Calculations on the V_Zr–C complex in zirconium nitride (ZrN) (space group Fm-3m, no. 225) (C next to 1 N, host N displaced off the lattice sites) with RPBE on rescaled r²SCAN geometries (remark: not checked against measurements) yield a binding energy of interstitial C to the vacancy (positive if they attract, without zero-point energy) of 0.87 eV and a binding energy of interstitial C to the vacancy (positive if they attract, with zero-point energy from r2SCAN) of 0.84 eV.
With RPBE on rescaled r²SCAN geometries, we obtain for the V_Ni–C complex in nickel monoaluminide (NiAl) (space group Pm-3m, no. 221) (C next to 1 Ni and 4 Al) (remark: not checked against measurements) a binding energy of interstitial C to the vacancy (positive if they attract, without zero-point energy) of 0.39 eV and a binding energy of interstitial C to the vacancy (positive if they attract, with zero-point energy from r2SCAN) of 0.41 eV.
Calculations on the V_Al–C complex in cobalt aluminide (CoAl) (space group Pm-3m, no. 221) (C next to 4 Co and 1 Al) with PBEsol on rescaled r²SCAN geometries (remark: not checked against measurements; run without spin, though r2SCAN would give the crystal moments) yield a binding energy of interstitial C to the vacancy (positive if they attract, without zero-point energy) of 2.49 eV and a binding energy of interstitial C to the vacancy (positive if they attract, with zero-point energy from r2SCAN) of 2.52 eV.